Simulation summary

According to r2SCAN+SOC, Zr2O [Pnnm] has an electronic DOS in a window of about ±0.2 eV centered on the Fermi energy of 0.402 states/eV per atom. According to GGA-PBEsol, orthorhombic Sr8Sb3As [Amm2] has a transverse elastic wave velocity in the polycrystal of 2.171 km/s and an elastic Debye temperature θD of 218.5 K. At the MACE-MPA-0 (machine-learned potential) level, monoclinic MoNi2 [C2/c] (remark: without LO-TO splitting) shows a highest Γ-point phonon frequency of 223 cm-1. At the WC level, LiRhSSe [R3m] shows a calculated bandgap of 0.56 eV. According to HSE, TiZrSn2As2 [P4mm] (on the lattice of TiZrSn2Sb2) (remark: without LO-TO splitting) has a highest Γ-point phonon frequency of 210 cm-1. According to GGA-PBEsol, orthorhombic Ag2SOH2 [Pmn2_1] has a volume per atom of 13.7 Å³ per atom. According to r2SCANh, rhombohedral Y2Sc2AlN5 [R3m] has a calculated min. direct gap of 2.062 eV. At the r²SCAN level, triclinic Be4Zn3CdSe8 [P1] shows an average distance d_avg from Cd to the 4 nearest atoms of 2.611 Å.